DFT results

Experiment gives CdIn2S4 (Fd-3m) a smallest direct gap of 2.5 eV (300 K, reflectivity). We ran G0W0@r2SCAN on cadmoindite (cadmium thioindate) (start: r²SCAN) and found that its lowest direct r2SCAN+G0W0 bandgap is 2.50 eV and its lowest direct bandgap relative to the fundamental bandgap (one-shot GW from r2SCAN) is 0.14 eV.